Computed values

* Sn₄Ni₃ [C2/m]: DFT-PBE shortest interatomic distance d_min 2.551 Å
* TiNbGe2Si2 [C2]: DFT-PBEsol shortest interatomic distance d_min 2.555 Å
* NiCuAl [Cm]: DFT-PBE shortest interatomic distance d_min 2.447 Å
* Ca4CTeI2 [C2/m]: DFT-PBE shortest interatomic distance d_min 2.475 Å
* GaHf₂Si [Pmn2₁], (100) slab, t_film = 3.7 Å: DFT-PBEsol (remark: doubtful) shortest interatomic distance d_min 2.561 Å
* monoclinic ZrO2 [P21/c]: DFT-PBEsol shortest interatomic distance d_min 2.045 Å
* Ga₉Ta₂Zr [C2/m]: DFT-PBEsol shortest interatomic distance d_min 2.678 Å
* PbLiOI [C2/m]: DFT-PBE shortest interatomic distance d_min 1.846 Å
* Ga₃InAs₄ [Cm]: DFT-PBEsol shortest interatomic distance d_min 2.445 Å
* GaInPAs [Cm]: DFT-PBE shortest interatomic distance d_min 2.442 Å
* Zn₃Mg₃SSe₅ [Cm]: DFT-PBE shortest interatomic distance d_min 2.414 Å
* theta-Al₂O₃: DFT-PBEsol shortest interatomic distance d_min 1.763 Å
* CdPb₃Te₄ [C2/m]: DFT-PBEsol shortest interatomic distance d_min 3.033 Å
* MgCd2ZnTe4 [Cm]: DFT-PBE shortest interatomic distance d_min 2.682 Å
* In₂Ga₂P₃Bi [Cm]: DFT-PBEsol shortest interatomic distance d_min 2.365 Å
* PdPtSi₂ [P2₁/m]: DFT (LDA) shortest interatomic distance d_min 2.407 Å